Simulation summary

compound & system & method & remark & net s spin on the atom (in its PAW sphere) [electrons] & net p spin on the atom (in its PAW sphere) [electrons] \\
\hline
amorphous InGaZnO4 & O atom (neighbours Ga at 1.85 Å (which has 4 O), Ga at 1.85 Å (4 O), In at 2.21 Å (5 O); 3.04 Å from the defect) at an O vacancy (charge +1; the missing O was bonded to 1 In and 3 Zn; nearest metals Zn at 1.9 Å, Zn at 2.1 Å, In at 2.1 Å, Zn at 2.5 Å and Ga at 3.3 Å) & LAK on r2SCAN geometries & a learned potential made the glass; it may ionize in a larger cell; this form is never the stable one in HSE06 & 0.004 & 0.035 \\